Simulation summary

- monoclinic LaSc3(BO3)4(001) surface [C2/c, no. 15], outermost layer O, subsurface O and B, from the bulk band edges: r2SCAN meta-GGA electron affinity 2.08 eV
- CdZnS2(100) surface [P-4m2, no. 115], outermost layer CdS, subsurface ZnS, from the bulk band edges: HSE06 hybrid DFT ionization energy 6.50 eV